Calculated properties

- wz-CoO(0001) with 5.7 bridging OH nm⁻², as a model of the native oxide on cobalt, reaction O-H* + Hf(NMe2)4 → O-Hf(NMe2)3* + HNMe2 (Hf(NMe2)4 = tetrakis(dimethylamido)hafnium) at a full inhibitor layer of 3-hexyne (bound by hexyne + H* → C6H11*; 2.8 per nm²), less one molecule per cell,, lateral cell area: 1.40 nm²: rev-vdW-DF2//r²SCAN+rVV10 (remark: not checked against measurements; the top may be a constrained point on the way into the layer; this method nearly closes the oxide's gap) transition-state energy relative to the separated reactants -0.04 eV
- Mo(110)-(2×1)-O (0.5 ML, threefold hollow sites), reaction MoO2Cl2 → MoO2Cl* + Cl* at a full inhibitor layer of butanethiol (bound by BuSH → C4H9S* + ½ H2; 5.0 per nm²), lateral cell area: 1.82 nm²: r²SCAN+rVV10 (remark: not checked against measurements; from a constrained structure, not a true saddle; the inhibitors move aside, over an unknown barrier; the top may be a constrained point on the way into the layer) transition-state energy relative to the separated reactants 0.21 eV, change in transition-state energy on inhibition, inhibited minus uninhibited, most favourable site on each surface 2.33 eV